First-principles data

Formula, Space group, System, Functional, E_strain [meV per atom], Average in-plane stress (tensile positive) [GPa]
Al4In2N5P, "P3m1, No. 156", "(0001)-plane biaxial strain: +1%, cell clamped out of plane", PET-MAD-S 1.6 (machine-learned potential), 2.813, 3.293